Relaxed structures from a DFT study of Zr at the coincidence interface of Ru(0001) with Ta-terminated WC-type TaN(0001)

They can include metastable forms and reference structures, such as a clean host or a free molecule. Learned potentials proposed many of the starting structures, and made any amorphous part.

A slab (N39Ru95Ta52Zr), relaxed in r2SCAN with the first 42 atoms held:
187
Lattice="10.8172 0 0 -5.4086 9.368 0 0 0 34.49" pbc="T T F"
N 2.883 0.714 13.628
N 8.751 2.142 13.628
N 0.848 2.871 13.631
N 4.58 6.51 13.628
N -3.352 7.194 13.631
N 2.492 8.67 13.631
N 5.404 9.367 13.605
N 5.805 1.44 13.663
N 3.747 3.616 13.663
N 6.661 4.31 13.663
N -1.231 5.018 13.668
N 1.672 5.795 13.668
N -0.453 7.921 13.668
Ta 4.495 0.215 15.116
Ta 7.492 1 15.118
Ta -0.374 1.65 15.082
Ta 2.523 2.375 15.118
Ta 5.404 3.122 15.115
Ta 8.376 3.787 15.116
Ta 0.52 4.523 15.118
Ta 3.342 5.363 15.116
Ta 6.198 5.991 15.118
Ta -1.757 6.651 15.118
Ta 1.225 7.56 15.118
Ta 4.16 8.221 15.082
Ta -3.798 8.863 15.082
Ru 4.09 2.314 17.349
Ru 6.762 2.387 17.349
Ru 5.362 4.665 17.349
Ru 2.726 0.024 17.378
Ru 1.235 2.34 17.374
Ru 9.427 2.351 17.378
Ru 2.607 4.584 17.386
Ru -2.748 4.813 17.386
Ru 4.06 6.991 17.378
Ru -4.005 7.124 17.374
Ru 0.128 9.337 17.386
Ru 2.757 9.27 17.374
Ru 5.404 9.367 17.368
Ru -0.106 4.707 17.526
Ru 1.378 6.925 17.526
Ru -1.285 7.102 17.526
Ta 4.573 0.239 6.505
Ta 7.483 0.96 6.504
Ta -0.42 1.682 6.5
Ta 2.493 2.402 6.503
Ta 5.405 3.122 6.507
Ta 8.317 3.843 6.505
Ta 0.412 4.564 6.506
Ta 3.324 5.283 6.505
Ta 6.237 6.003 6.504
Ta -1.667 6.724 6.506
Ta 1.243 7.445 6.506
Ta 4.156 8.165 6.5
Ta -3.748 8.886 6.5
N 10.813 -0.001 7.963
N 2.909 0.721 7.968
N 5.819 1.441 7.972
N 8.732 2.162 7.968
N 0.829 2.884 7.968
N 3.741 3.603 7.972
N 6.653 4.322 7.972
N -1.252 5.043 7.972
N 1.66 5.765 7.972
N 4.573 6.484 7.968
N -3.332 7.204 7.968
N -0.421 7.926 7.972
N 2.49 8.647 7.968
Ta 4.571 0.24 9.365
Ta 7.483 0.96 9.362
Ta -0.419 1.681 9.356
Ta 2.493 2.403 9.362
Ta 5.404 3.122 9.367
Ta 8.318 3.841 9.365
Ta 0.413 4.564 9.366
Ta 3.325 5.285 9.365
Ta 6.238 6.003 9.362
Ta -1.668 6.723 9.366
Ta 1.242 7.446 9.366
Ta 4.155 8.167 9.356
Ta -3.748 8.886 9.356
N 10.813 -0.001 10.786
N 2.908 0.721 10.797
N 5.816 1.44 10.806
N 8.732 2.16 10.797
N 0.832 2.886 10.798
N 3.742 3.606 10.806
N 6.655 4.32 10.806
N -1.249 5.042 10.807
N 1.66 5.768 10.807
N 4.574 6.484 10.797
N -3.33 7.2 10.798
N -0.424 7.924 10.807
N 2.486 8.648 10.798
Ta 4.564 0.237 12.241
Ta 7.479 0.96 12.236
Ta -0.416 1.681 12.221
Ta 2.495 2.406 12.236
Ta 5.404 3.122 12.245
Ta 8.323 3.837 12.241
Ta 0.419 4.567 12.245
Ta 3.326 5.293 12.241
Ta 6.24 6 12.236
Ta -1.669 6.717 12.245
Ta 1.237 7.451 12.246
Ta 4.154 8.169 12.221
Ta -3.75 8.883 12.221
Ru 1.354 0.783 19.5
Ru 4.095 0.775 19.525
Ru 6.782 0.801 19.532
Ru 9.458 0.783 19.499
Ru -0.027 3.122 19.547
Ru 5.404 3.125 19.512
Ru 8.092 3.162 19.526
Ru 4.027 5.429 19.525
Ru 6.726 5.475 19.536
Ru -2.698 7.831 19.548
Ru 2.714 7.787 19.546
Ru 5.404 7.802 19.501
Ru 2.705 3.093 19.552
Ru 1.342 5.42 19.598
Ru -1.391 5.492 19.599
Ru 0.035 7.822 19.597
Ru 5.417 0.013 21.649
Ru 8.12 0.001 21.639
Ru 1.346 2.333 21.64
Ru 4.059 2.337 21.641
Ru 6.76 2.349 21.637
Ru 9.451 2.342 21.637
Ru 4.063 7.017 21.636
Ru 6.754 7.034 21.642
Ru 5.408 9.365 21.617
Ru 2.704 0.011 21.651
Ru -0.015 4.676 21.688
Ru 2.709 4.663 21.654
Ru 5.4 4.682 21.651
Ru 8.09 4.687 21.657
Ru -1.356 7.039 21.682
Ru 1.358 7.018 21.673
Ru 1.353 0.78 23.792
Ru 4.051 0.781 23.797
Ru 6.763 0.783 23.798
Ru 9.466 0.781 23.79
Ru -0.001 3.12 23.795
Ru 2.701 3.119 23.834
Ru 5.403 3.127 23.788
Ru 8.11 3.128 23.801
Ru -1.357 5.464 23.816
Ru 1.35 5.458 23.8
Ru 4.054 5.459 23.796
Ru 6.753 5.467 23.815
Ru -2.711 7.813 23.811
Ru -0.004 7.81 23.803
Ru 2.706 7.809 23.793
Ru 5.406 7.808 23.795
Ru 5.408 0 25.923
Ru 1.355 2.345 25.945
Ru 4.05 2.347 25.942
Ru 6.759 2.342 25.922
Ru 9.459 2.339 25.923
Ru 2.703 4.675 25.945
Ru 8.109 4.683 25.946
Ru -4.058 7.027 25.945
Ru -1.357 7.028 25.949
Ru 1.351 7.029 25.926
Ru 4.056 7.028 25.923
Ru 2.703 9.367 25.931
Ru 5.404 9.366 25.923
Ru 2.701 0.014 25.96
Ru 0.009 4.675 25.964
Ru 5.396 4.676 25.959
Ru 1.309 0.702 27.999
Ru 4.097 0.703 28
Ru 6.737 0.793 27.971
Ru 9.484 0.792 27.968
Ru -0.094 3.126 27.998
Ru 5.497 3.127 28.001
Ru 8.109 3.128 27.99
Ru 6.735 5.448 28.003
Ru -1.33 5.452 27.999
Ru 1.303 5.539 27.999
Ru 4.106 5.537 27.999
Ru -2.704 7.839 28
Ru -0.004 7.804 27.989
Ru 2.704 7.782 27.968
Ru 5.414 7.803 27.988
Zr 2.702 3.123 28.362

A slab (N39Ru96Ta52Zr), relaxed in r2SCAN with the first 42 atoms held:
188
Lattice="10.8172 0 0 -5.4086 9.368 0 0 0 34.49" pbc="T T F"
N 2.883 0.714 13.628
N 8.751 2.142 13.628
N 0.848 2.871 13.631
N 4.58 6.51 13.628
N -3.352 7.194 13.631
N 2.492 8.67 13.631
N 5.404 9.367 13.605
N 5.805 1.44 13.663
N 3.747 3.616 13.663
N 6.661 4.31 13.663
N -1.231 5.018 13.668
N 1.672 5.795 13.668
N -0.453 7.921 13.668
Ta 4.495 0.215 15.116
Ta 7.492 1 15.118
Ta -0.374 1.65 15.082
Ta 2.523 2.375 15.118
Ta 5.404 3.122 15.115
Ta 8.376 3.787 15.116
Ta 0.52 4.523 15.118
Ta 3.342 5.363 15.116
Ta 6.198 5.991 15.118
Ta -1.757 6.651 15.118
Ta 1.225 7.56 15.118
Ta 4.16 8.221 15.082
Ta -3.798 8.863 15.082
Ru 4.09 2.314 17.349
Ru 6.762 2.387 17.349
Ru 5.362 4.665 17.349
Ru 2.726 0.024 17.378
Ru 1.235 2.34 17.374
Ru 9.427 2.351 17.378
Ru 2.607 4.584 17.386
Ru -2.748 4.813 17.386
Ru 4.06 6.991 17.378
Ru -4.005 7.124 17.374
Ru 0.128 9.337 17.386
Ru 2.757 9.27 17.374
Ru 5.404 9.367 17.368
Ru -0.106 4.707 17.526
Ru 1.378 6.925 17.526
Ru -1.285 7.102 17.526
Zr 2.898 6.952 4.358
Ta 4.571 0.232 6.499
Ta 7.483 0.964 6.478
Ta -0.423 1.689 6.493
Ta 2.5 2.404 6.497
Ta 5.412 3.12 6.5
Ta 8.317 3.843 6.497
Ta 0.411 4.562 6.479
Ta 3.337 5.244 6.545
Ta 6.24 6.002 6.478
Ta -1.672 6.718 6.499
Ta 1.204 7.454 6.546
Ta 4.182 8.195 6.538
Ta -3.754 8.892 6.494
N 0.022 0.024 7.974
N 2.909 0.721 7.962
N 5.822 1.443 7.962
N 8.731 2.164 7.958
N 0.826 2.885 7.958
N 3.75 3.568 7.983
N 6.655 4.321 7.962
N -1.253 5.041 7.962
N 1.656 5.761 7.966
N 4.579 6.483 7.961
N -3.332 7.2 7.958
N -0.456 7.936 7.984
N 2.489 8.652 7.962
Ta 4.57 0.241 9.365
Ta 7.484 0.96 9.357
Ta -0.419 1.686 9.356
Ta 2.493 2.401 9.362
Ta 5.408 3.12 9.368
Ta 8.318 3.841 9.363
Ta 0.414 4.566 9.361
Ta 3.326 5.283 9.373
Ta 6.236 6.002 9.357
Ta -1.671 6.721 9.366
Ta 1.24 7.447 9.374
Ta 4.157 8.169 9.364
Ta -3.747 8.886 9.356
N 10.815 0.001 10.787
N 2.908 0.721 10.795
N 5.818 1.44 10.804
N 8.731 2.161 10.796
N 0.83 2.888 10.796
N 3.743 3.604 10.807
N 6.656 4.32 10.805
N -1.249 5.041 10.805
N 1.66 5.768 10.808
N 4.575 6.484 10.798
N -3.331 7.198 10.796
N -0.426 7.924 10.808
N 2.486 8.649 10.799
Ta 4.564 0.237 12.241
Ta 7.479 0.96 12.235
Ta -0.416 1.682 12.221
Ta 2.495 2.406 12.236
Ta 5.405 3.122 12.245
Ta 8.323 3.837 12.24
Ta 0.419 4.567 12.244
Ta 3.327 5.292 12.242
Ta 6.24 5.999 12.235
Ta -1.669 6.716 12.245
Ta 1.237 7.451 12.247
Ta 4.154 8.17 12.222
Ta -3.75 8.883 12.221
Ru 1.35 0.782 19.501
Ru 4.095 0.776 19.525
Ru 6.781 0.801 19.535
Ru 9.457 0.782 19.501
Ru -0.029 3.121 19.549
Ru 2.704 3.091 19.536
Ru 5.403 3.123 19.513
Ru 8.091 3.162 19.525
Ru 4.025 5.43 19.525
Ru 6.726 5.476 19.535
Ru -2.699 7.829 19.548
Ru 2.713 7.787 19.548
Ru 5.403 7.803 19.501
Ru 1.341 5.42 19.598
Ru -1.393 5.492 19.597
Ru 0.036 7.823 19.597
Ru 2.703 0.01 21.641
Ru 8.118 0 21.64
Ru 10.813 -0.001 21.621
Ru 1.344 2.332 21.64
Ru 4.057 2.337 21.641
Ru 6.757 2.347 21.641
Ru 9.45 2.339 21.641
Ru 5.398 4.681 21.641
Ru 4.06 7.017 21.64
Ru 6.752 7.034 21.64
Ru 5.418 0.015 21.653
Ru -0.017 4.677 21.678
Ru 2.708 4.663 21.653
Ru 8.088 4.686 21.653
Ru -1.356 7.04 21.678
Ru 1.36 7.018 21.677
Ru 1.345 0.778 23.798
Ru 4.053 0.78 23.805
Ru 6.76 0.783 23.807
Ru 9.463 0.781 23.798
Ru -0.007 3.118 23.802
Ru 2.699 3.118 23.807
Ru 5.403 3.123 23.796
Ru 8.108 3.125 23.805
Ru -1.362 5.465 23.807
Ru 1.349 5.461 23.807
Ru 4.049 5.464 23.805
Ru 6.752 5.468 23.806
Ru -2.713 7.811 23.802
Ru -0.002 7.811 23.807
Ru 2.704 7.809 23.802
Ru 5.402 7.81 23.798
Ru 2.698 0.002 25.942
Ru 5.403 0.002 25.942
Ru 10.812 0 25.942
Ru 1.345 2.341 25.941
Ru 4.052 2.343 25.942
Ru 6.753 2.342 25.942
Ru 9.459 2.34 25.942
Ru -0.006 4.682 25.945
Ru 2.701 4.683 25.942
Ru 5.404 4.682 25.941
Ru 8.106 4.683 25.942
Ru -1.359 7.027 25.945
Ru 1.349 7.026 25.945
Ru 4.053 7.026 25.942
Ru 6.755 7.028 25.941
Ru 2.701 9.367 25.941
Ru 1.349 0.782 27.986
Ru 4.055 0.785 27.988
Ru 6.756 0.781 27.989
Ru 9.46 0.781 27.987
Ru -0.006 3.123 27.985
Ru 2.7 3.124 27.988
Ru 5.404 3.123 27.989
Ru 8.105 3.123 27.988
Ru -1.358 5.466 27.985
Ru 1.348 5.463 27.985
Ru 4.054 5.462 27.988
Ru 6.758 5.464 27.989
Ru -2.708 7.808 27.986
Ru -0.002 7.808 27.985
Ru 2.701 7.806 27.986
Ru 5.406 7.806 27.987

A slab (N39Ru95Ta52Zr), relaxed in r2SCAN with the first 42 atoms held:
187
Lattice="10.8172 0 0 -5.4086 9.368 0 0 0 34.49" pbc="T T F"
N 2.883 0.714 13.628
N 8.751 2.142 13.628
N 0.848 2.871 13.631
N 4.58 6.51 13.628
N -3.352 7.194 13.631
N 2.492 8.67 13.631
N 5.404 9.367 13.605
N 5.805 1.44 13.663
N 3.747 3.616 13.663
N 6.661 4.31 13.663
N -1.231 5.018 13.668
N 1.672 5.795 13.668
N -0.453 7.921 13.668
Ta 4.495 0.215 15.116
Ta 7.492 1 15.118
Ta -0.374 1.65 15.082
Ta 2.523 2.375 15.118
Ta 5.404 3.122 15.115
Ta 8.376 3.787 15.116
Ta 0.52 4.523 15.118
Ta 3.342 5.363 15.116
Ta 6.198 5.991 15.118
Ta -1.757 6.651 15.118
Ta 1.225 7.56 15.118
Ta 4.16 8.221 15.082
Ta -3.798 8.863 15.082
Ru 4.09 2.314 17.349
Ru 6.762 2.387 17.349
Ru 5.362 4.665 17.349
Ru 2.726 0.024 17.378
Ru 1.235 2.34 17.374
Ru 9.427 2.351 17.378
Ru 2.607 4.584 17.386
Ru -2.748 4.813 17.386
Ru 4.06 6.991 17.378
Ru -4.005 7.124 17.374
Ru 0.128 9.337 17.386
Ru 2.757 9.27 17.374
Ru 5.404 9.367 17.368
Ru -0.106 4.707 17.526
Ru 1.378 6.925 17.526
Ru -1.285 7.102 17.526
Ta 4.573 0.239 6.505
Ta 7.483 0.96 6.504
Ta -0.42 1.682 6.5
Ta 2.493 2.402 6.504
Ta 5.405 3.122 6.507
Ta 8.317 3.843 6.505
Ta 0.412 4.564 6.506
Ta 3.324 5.283 6.505
Ta 6.237 6.003 6.504
Ta -1.667 6.724 6.506
Ta 1.243 7.445 6.506
Ta 4.156 8.165 6.5
Ta -3.747 8.886 6.5
N 10.813 -0.001 7.963
N 2.909 0.721 7.968
N 5.819 1.441 7.972
N 8.732 2.162 7.968
N 0.829 2.884 7.968
N 3.741 3.603 7.972
N 6.653 4.322 7.972
N -1.252 5.043 7.972
N 1.66 5.765 7.972
N 4.573 6.484 7.968
N -3.332 7.204 7.968
N -0.421 7.926 7.972
N 2.49 8.647 7.968
Ta 4.571 0.24 9.365
Ta 7.483 0.96 9.362
Ta -0.419 1.681 9.356
Ta 2.493 2.403 9.362
Ta 5.404 3.122 9.367
Ta 8.318 3.841 9.365
Ta 0.413 4.564 9.366
Ta 3.325 5.285 9.365
Ta 6.238 6.003 9.362
Ta -1.668 6.723 9.366
Ta 1.242 7.446 9.366
Ta 4.155 8.167 9.356
Ta -3.748 8.886 9.356
N 10.813 -0.001 10.786
N 2.908 0.721 10.797
N 5.816 1.44 10.806
N 8.732 2.16 10.797
N 0.832 2.886 10.798
N 3.742 3.606 10.806
N 6.655 4.32 10.806
N -1.249 5.042 10.807
N 1.66 5.768 10.807
N 4.574 6.484 10.797
N -3.33 7.2 10.798
N -0.424 7.924 10.807
N 2.486 8.648 10.798
Ta 4.564 0.237 12.241
Ta 7.479 0.96 12.236
Ta -0.416 1.681 12.221
Ta 2.495 2.406 12.236
Ta 5.404 3.122 12.245
Ta 8.323 3.837 12.241
Ta 0.419 4.567 12.245
Ta 3.326 5.293 12.241
Ta 6.24 6 12.236
Ta -1.669 6.717 12.245
Ta 1.237 7.451 12.245
Ta 4.154 8.169 12.221
Ta -3.75 8.883 12.221
Ru 1.346 0.78 19.498
Ru 4.092 0.775 19.522
Ru 6.778 0.801 19.538
Ru 9.453 0.783 19.502
Ru 2.7 3.093 19.541
Ru 5.4 3.123 19.52
Ru 8.087 3.161 19.527
Ru 4.019 5.428 19.531
Ru 6.724 5.478 19.532
Ru -2.702 7.829 19.55
Ru 5.402 7.805 19.498
Ru -0.034 3.121 19.553
Ru 1.34 5.418 19.602
Ru -1.399 5.492 19.593
Ru 0.031 7.824 19.594
Ru 2.708 7.791 19.553
Ru 2.697 0.007 21.639
Ru 8.113 0.001 21.646
Ru 1.328 2.329 21.631
Ru 4.058 2.334 21.632
Ru 6.751 2.347 21.648
Ru 9.444 2.338 21.646
Ru 5.4 4.677 21.631
Ru 4.054 7.028 21.63
Ru 6.75 7.036 21.637
Ru 5.398 9.367 21.623
Ru 5.412 0.015 21.654
Ru -0.031 4.671 21.668
Ru 2.701 4.663 21.68
Ru 8.082 4.687 21.654
Ru -1.365 7.04 21.677
Ru 1.357 7.027 21.666
Ru 1.337 0.778 23.798
Ru 4.046 0.78 23.804
Ru 6.751 0.781 23.813
Ru 9.455 0.781 23.803
Ru -0.003 3.125 23.807
Ru 2.691 3.08 23.763
Ru 5.381 3.131 23.8
Ru 8.1 3.127 23.81
Ru -1.369 5.463 23.807
Ru 1.31 5.478 23.765
Ru 4.075 5.484 23.761
Ru 6.744 5.468 23.806
Ru -2.721 7.81 23.817
Ru -0.008 7.812 23.806
Ru 2.696 7.794 23.807
Ru 5.393 7.81 23.798
Ru 6.74 2.346 25.946
Ru 9.454 2.342 25.946
Ru 2.692 9.361 25.945
Ru 2.69 0.008 25.956
Ru 1.305 2.297 25.961
Ru 4.073 2.299 25.965
Ru -0.067 4.678 25.968
Zr 2.693 4.683 26.022
Ru 5.448 4.679 25.963
Ru 8.097 4.692 25.96
Ru -1.361 7.024 25.96
Ru 6.74 7.024 25.955
Ru 1.318 7.073 25.968
Ru 4.067 7.074 25.965
Ru -0.022 9.365 25.959
Ru 5.403 9.364 25.959
Ru 1.336 0.778 28.011
Ru 4.048 0.78 28.012
Ru 6.756 0.788 27.997
Ru 9.44 0.787 27.996
Ru -0.022 3.12 27.997
Ru 5.396 3.122 27.999
Ru 8.096 3.11 27.997
Ru -1.374 5.466 28.01
Ru 6.753 5.463 28.014
Ru -2.717 7.809 27.996
Ru -0.013 7.814 28.011
Ru 2.689 7.811 27.997
Ru 5.398 7.81 28.012
Ru 2.689 3.038 28.083
Ru 1.262 5.505 28.081
Ru 4.119 5.507 28.082

A slab (N39Ru96Ta52Zr, net moment 0.4 μB), relaxed in r2SCAN with the first 42 atoms held:
188
Lattice="10.8172 0 0 -5.4086 9.368 0 0 0 34.49" pbc="T T F"
N 2.883 0.714 13.628
N 8.751 2.142 13.628
N 0.848 2.871 13.631
N 4.58 6.51 13.628
N -3.352 7.194 13.631
N 2.492 8.67 13.631
N 5.404 9.367 13.605
N 5.805 1.44 13.663
N 3.747 3.616 13.663
N 6.661 4.31 13.663
N -1.231 5.018 13.668
N 1.672 5.795 13.668
N -0.453 7.921 13.668
Ta 4.495 0.215 15.116
Ta 7.492 1 15.118
Ta -0.374 1.65 15.082
Ta 2.523 2.375 15.118
Ta 5.404 3.122 15.115
Ta 8.376 3.787 15.116
Ta 0.52 4.523 15.118
Ta 3.342 5.363 15.116
Ta 6.198 5.991 15.118
Ta -1.757 6.651 15.118
Ta 1.225 7.56 15.118
Ta 4.16 8.221 15.082
Ta -3.798 8.863 15.082
Ru 4.09 2.314 17.349
Ru 6.762 2.387 17.349
Ru 5.362 4.665 17.349
Ru 2.726 0.024 17.378
Ru 1.235 2.34 17.374
Ru 9.427 2.351 17.378
Ru 2.607 4.584 17.386
Ru -2.748 4.813 17.386
Ru 4.06 6.991 17.378
Ru -4.005 7.124 17.374
Ru 0.128 9.337 17.386
Ru 2.757 9.27 17.374
Ru 5.404 9.367 17.368
Ru -0.106 4.707 17.526
Ru 1.378 6.925 17.526
Ru -1.285 7.102 17.526
Zr 2.902 6.963 4.347
Ta 4.572 0.235 6.501
Ta 7.484 0.966 6.481
Ta -0.419 1.69 6.495
Ta 2.498 2.404 6.499
Ta 5.411 3.117 6.502
Ta 8.317 3.843 6.498
Ta 0.407 4.562 6.483
Ta 3.333 5.25 6.534
Ta 6.242 6 6.481
Ta -1.675 6.721 6.501
Ta 1.209 7.454 6.534
Ta 4.181 8.19 6.528
Ta -3.752 8.89 6.496
N 0.018 0.02 7.972
N 2.909 0.721 7.963
N 5.821 1.443 7.963
N 8.732 2.163 7.96
N 0.826 2.884 7.96
N 3.748 3.574 7.981
N 6.655 4.32 7.963
N -1.254 5.042 7.963
N 1.658 5.763 7.964
N 4.576 6.483 7.96
N -3.331 7.2 7.96
N -0.449 7.935 7.982
N 2.49 8.65 7.96
Ta 4.57 0.24 9.366
Ta 7.484 0.959 9.357
Ta -0.419 1.685 9.356
Ta 2.493 2.402 9.363
Ta 5.407 3.12 9.368
Ta 8.318 3.841 9.363
Ta 0.414 4.566 9.361
Ta 3.326 5.283 9.373
Ta 6.236 6.002 9.357
Ta -1.671 6.722 9.366
Ta 1.24 7.447 9.374
Ta 4.157 8.168 9.364
Ta -3.747 8.886 9.357
N 10.814 0.001 10.788
N 2.908 0.721 10.796
N 5.818 1.44 10.805
N 8.731 2.16 10.796
N 0.831 2.888 10.796
N 3.743 3.604 10.808
N 6.655 4.32 10.805
N -1.249 5.041 10.805
N 1.659 5.767 10.807
N 4.575 6.484 10.797
N -3.331 7.199 10.797
N -0.425 7.924 10.809
N 2.486 8.649 10.798
Ta 4.564 0.237 12.241
Ta 7.479 0.96 12.235
Ta -0.416 1.682 12.221
Ta 2.495 2.406 12.236
Ta 5.405 3.122 12.245
Ta 8.323 3.837 12.24
Ta 0.419 4.567 12.244
Ta 3.326 5.292 12.242
Ta 6.24 5.999 12.235
Ta -1.669 6.716 12.245
Ta 1.237 7.451 12.246
Ta 4.154 8.17 12.222
Ta -3.75 8.883 12.221
Ru 1.347 0.782 19.502
Ru 4.091 0.776 19.525
Ru 6.777 0.801 19.535
Ru 9.454 0.782 19.501
Ru -0.033 3.121 19.549
Ru 2.701 3.091 19.536
Ru 5.4 3.123 19.514
Ru 8.087 3.162 19.525
Ru 4.022 5.43 19.526
Ru 6.723 5.476 19.535
Ru -2.702 7.829 19.548
Ru 2.71 7.787 19.549
Ru 5.4 7.803 19.501
Ru 1.337 5.42 19.598
Ru -1.396 5.492 19.597
Ru 0.033 7.824 19.597
Ru 2.697 0.01 21.641
Ru 8.113 0.001 21.641
Ru 10.807 -0.001 21.621
Ru 1.338 2.332 21.64
Ru 4.051 2.337 21.641
Ru 6.751 2.347 21.642
Ru 9.444 2.339 21.641
Ru 5.393 4.681 21.641
Ru 4.055 7.017 21.641
Ru 6.746 7.034 21.64
Ru 5.412 0.015 21.653
Ru -0.023 4.677 21.678
Ru 2.702 4.664 21.653
Ru 8.083 4.687 21.653
Ru -1.361 7.04 21.678
Ru 1.354 7.018 21.677
Ru 1.337 0.779 23.799
Ru 4.045 0.78 23.805
Ru 6.752 0.783 23.808
Ru 9.455 0.782 23.799
Ru -0.015 3.118 23.802
Ru 2.69 3.119 23.807
Ru 5.395 3.123 23.796
Ru 8.1 3.126 23.805
Ru -1.37 5.465 23.807
Ru 1.341 5.462 23.807
Ru 4.041 5.464 23.805
Ru 6.743 5.468 23.807
Ru -2.722 7.811 23.802
Ru -0.011 7.811 23.807
Ru 2.696 7.809 23.803
Ru 5.394 7.81 23.798
Ru 2.688 0.002 25.942
Ru 5.393 0.002 25.942
Ru 8.1 -0.001 25.941
Ru 10.802 0 25.942
Ru 1.335 2.341 25.941
Ru 4.043 2.344 25.942
Ru 6.743 2.343 25.942
Ru 9.448 2.34 25.942
Ru -0.016 4.683 25.945
Ru 2.691 4.683 25.942
Ru 5.394 4.683 25.942
Ru 8.096 4.683 25.942
Ru -1.369 7.027 25.945
Ru 1.339 7.026 25.945
Ru 4.043 7.027 25.942
Ru 6.745 7.029 25.941
Ru 1.338 0.782 27.987
Ru 4.044 0.785 27.988
Ru 6.745 0.781 27.989
Ru 9.449 0.781 27.987
Ru -0.017 3.124 27.986
Ru 2.689 3.125 27.989
Ru 5.393 3.124 27.99
Ru 8.094 3.123 27.988
Ru -1.369 5.466 27.986
Ru 1.337 5.463 27.986
Ru 4.044 5.462 27.988
Ru 6.748 5.465 27.989
Ru -2.718 7.809 27.986
Ru -0.013 7.809 27.986
Ru 2.69 7.806 27.986
Ru 5.395 7.806 27.987
